DFT results

## tetragonal GaNaSe₂ (#140)
r2SCAN results
calculated E_gap: 2.10 eV

## tetragonal MgBa₂O₂F₂ (#139)
r2SCAN results
calculated E_gap: 2.42 eV

## Mg2HfZrO6 (R3)
G0W0 with spin-orbit coupling results
calculated E_gap: 7.46 eV

## monoclinic B₅C₂N₅ (#8)
HSE06 results
calculated E_gap: 2.65 eV

## monoclinic Al₂FeLi₃O₆ (#12)
r2SCAN+U results
calculated E_gap: 2.74 eV

## hexagonal SnCuY₃S₇ (#173)
HSE06 results
calculated E_gap: 2.55 eV

## triclinic LiMg₇GeV₁₅O₃₂ (#1)
r2SCAN+U results
calculated E_gap: 1.26 eV

## rhombohedral TaScMg₂O₆ (#146)
HSE06 results
calculated E_gap: 6.15 eV